SiF2* on Si-terminated PtSi(011) (setting with b < a < c) was studied in optB88-vdW//rev-vdW-DF2 (remark: the same calculation in rev-vdW-DF2 missed its lab check), where its adsorption energy E_ads (negative = bound) equals -1.90 eV and its ΔE_form with HF, SiH4 and H2 gases as the energy reference equals -3.09 eV.
Within r2SCAN+rVV10, the reaction Hf(MeCp)2Me(OMe) → C14H19HfO* + H* (by C-H scission; Hf(MeCp)2Me(OMe) = methoxo(methyl)bis(methylcyclopentadienyl)hafnium) at a full inhibitor layer of aniline (bound by aniline → C6H6N* + ½ H2; 1.9 per nm²) on clean ruthenium (0001) surface (1.57 nm² of surface per supercell) is found to have a qB(reacting Ru, TS) from Bader charge analysis of 0.07 e, a qB(reacting C, TS) from Bader charge analysis of -0.26 e and a qB(reacting H, TS) from Bader charge analysis of 0.01 e.
The reaction Hf(CH3CN)* + 4 Cl* → Hf vacancy + HfCl4(CH3CN)(g) at a top Hf atom (originally bonded to 4 O and 3 Cl) on Cl-terminated (-111) surface of monoclinic HfO2 with 9.2 Cl atoms per nm² (periodic surface cell, 1.31 nm² in area) was studied in ωB97M-V//r2SCAN+rVV10 (remark: not checked against measurements; includes the strain of a crowded layer; may include a rearrangement of the surface), where its energy change on desorption of the etch product equals 2.20 eV.
The etch step (*O)2(*S)SiF + CH3F(g) → (*O)2SiF2 + *S(CH3) (CH3F breaking the Si-S back bond; S in place of one of the site's O neighbours) on (101)-oriented α-cristobalite SiO2 with 4.9 single surface silanol groups per square nanometer (simulation box with 1.63 nm² in-plane area) was studied in HSE06-D3(BJ)//r2SCAN+rVV10 with a CCSD(T) cluster correction (remark: r2SCAN+rVV10 missed its lab check on barriers), where its activation energy from the adsorbed state equals 2.17 eV and its transition state energy ETS referenced to the free reactants equals 1.79 eV.
Within ωB97M-V/C-PCM//B3LYP-D4, the aqueous cleavage of the Hf-O bond of Hf(OH)3-OY(OH)2(H2O) (a cluster model of doped or mixed HfO2) by OH⁻ (3 additional explicit water molecules, 1 M etchant, hydrolysis) (remark: this method missed its lab check; the metal has fewer neighbors than in many solids, so may react far more easily than its film; the metal may hold too few waters; ωB97M-V's barriers on metals are below measured ones; forms with a further bridge, which can be much lower, were left out) is found to have a Gibbs free energy barrier at 25 °C (largest rise from the reactants or any preceding minimum) of 80.6 kJ mol⁻¹ and a decadic logarithm of the Eyring–Polanyi rate per bond in s⁻¹ at 25 °C with etchant at 1 mol dm⁻³ of -1.3.
Within PBEsol, SrGe2 (P-3m1) (r2SCAN structure) is found to have a specific Sharvin conductance, (0001) plane of 0.0739 ×10¹⁵ S/m², a specific Sharvin conductance, (10-10) plane of 0.128 ×10¹⁵ S/m², a specific Sharvin conductance, (11-20) plane of 0.129 ×10¹⁵ S/m² and a specific Sharvin conductance, (10-11) plane of 0.113 ×10¹⁵ S/m².
Within harmonic transition-state theory on r2SCAN+rVV10//rev-vdW-DF2, the bond-breaking step CO2* → CO* + O* on oxygen-precovered iridium (111), 9.7 O nm⁻² (slab area 1.03 × 10⁻¹⁴ cm² per cell) (remark: the same calculation in rev-vdW-DF2 missed its lab check on clean surfaces' barriers; the layer rearranges into a higher form than its reference, and a lower one may exist; the search may have missed a lower arrangement of the layer) is found to have a base-10 logarithm of the forward reaction rate constant in s⁻¹ at 200 °C of -7.8, a base-10 logarithm of the forward reaction rate constant in s⁻¹ at 300 °C of -4.6, a base-10 logarithm of the forward reaction rate constant in s⁻¹ at 400 °C of -2.3, a log10 of the reverse reaction rate per site in s⁻¹ at unit coverages and 300 °C of 4.4 and a common logarithm of the reaction probability per surface collision from the gas phase at 300 °C, layer blocking not included of -16.0.
the aqueous-phase ligand exchange [Ni(C2H3O2)(H2O)5]⁺ + C2H3O2⁻ → [Ni(C2H3O2)2(H2O)3] + 2 H2O (ligand, in any protonation state: acetate) was studied in ωB97M-V/SMD//B3LYP-D4 with no outer waters (remark: this method missed its lab check; the method's mean absolute error on like measurements is 8.1 log units), where its log₁₀ K_bind (25 °C) equals 6.0 and its standard Gibbs energy of reaction (ΔrG°) at 25 °C equals -34.1 kJ mol⁻¹.
Pd_3 cluster on 1L-WSe2 (unreacted on the surface) was studied in PBEsol (remark: the same calculation in r2SCAN+rVV10 missed its lab check), where its energy of the heaped or upright form less the flat-lying form equals 1.08 eV.
The reaction ethanedithiol → C2H5S2* + H* (by S-H scission, opening one of the surface's Si-N bonds; ethanedithiol = 1,2-ethanedithiol) on a-Si3N4 with 4.3 NH2/nm² and 4.3 NH/nm² (1.16 nm² supercell, gas pressure 10 Pa) was studied in transition-state theory on HSE06-D3(BJ)//r2SCAN+rVV10 (remark: r2SCAN+rVV10 missed its lab check on sticking probabilities; a lower path may exist; its edge-sharing tetrahedra may be unusually reactive; one patch of a glass that a learned potential made; the product can fall back, so it assumes a further step that takes 1 s; the slab has a lower form; with estimated vibrations), where its log10(net TOF / s⁻¹) at 150 °C, without competing reactions equals -5.7, its log10(net TOF / s⁻¹) at 250 °C, without competing reactions equals -7.4, its log10(net TOF / s⁻¹) at 350 °C, without competing reactions equals -8.5 and its log10(net TOF / s⁻¹) at 450 °C, without competing reactions equals -9.3.
Within PBE0-D3(BJ)//ωB97X-D3(BJ), the gas-phase DEA pathway from Hf(SH)4 to the fragment anion SH⁻ and its neutral counterpart Hf(SH)3 (remark: not checked against measurements) is found to have a thermochemical onset at 0 K of 1.92 eV.
The reaction O-H* + O-SiH2Cl* → (O)2SiH2* + HCl (later ligand exchange; following O-H* + SiH2Cl2 → O-SiH2Cl* + HCl; the grafted Si is bonded to one O of the surface) on Si(100)-(2×1):OH,H with one OH and one H per dimer and the OH groups aligned along one side of the row (slab model with a 1.18 nm² lateral cell) was studied in transition-state theory on rev-vdW-DF2//r2SCAN+rVV10 (remark: r2SCAN+rVV10 missed its lab check on barriers), where its decadic logarithm of the kinetic constant for passing over the barrier, k in s⁻¹, at 100 °C equals -2.6, its decadic logarithm of the kinetic constant for passing over the barrier, k in s⁻¹, at 200 °C equals 0.3, its decadic logarithm of the kinetic constant for passing over the barrier, k in s⁻¹, at 300 °C equals 2.2 and its decadic logarithm of the kinetic constant for passing over the barrier, k in s⁻¹, at 400 °C equals 3.5.